formula & symmetry & system & method & remark & result \\
\hline
silicon (Si) & - & scandium in an interstitial position, charge +3, atom: Si with 4 Si at 2.33 to 2.47 Å and 1 Sc at 2.54 Å, 2.5 Å from the defect & r2SCAN ΔSCF & such values missed their lab check; one k-point can split like atoms by about 0.3 eV; the frozen core may make Si's shifts 10 to 20% too large & ΔE$_{B}$(Si 2p) relative to the perfect crystal 1.43 eV; initial-state contribution to the Si 2p core-level shift relative to the perfect crystal 1.53 eV; final-state relaxation contribution to the Si 2p BE shift from the perfect-lattice value -0.10 eV \\
disilicon dinitride oxide (Si$_{2}$N$_{2}$O) & Cmc2$_{1}$ & antisite oxygen on the nitrogen sublattice paired with a boron substitutional on silicon, charge 0, atom: Si with 2 O at 1.62 to 1.64 Å and 2 N at 1.72 Å, 1.6 Å from the defect & PBEsol ΔSCF on r2SCAN geometries & such values missed their lab check; the frozen core may make Si's shifts 10 to 20% too large & ΔE$_{B}$(Si 2p) relative to the perfect crystal 0.32 eV \\